Calculated properties

Crystal; Space group; Case; Method; Lattice parameter a [Å]; Lattice parameter b [Å]; Lattice parameter c [Å]; D_calc [g/cm3]; Average nearest-neighbor distance [Å]; Relative change in the (010) interplanar spacing [%]
TaVO5; Pmn21; under biaxial strain of +1.6% in the (010) plane; DFT (PBE); 3.816; 3.914; 12.68; 5.469; 1.804; -1.677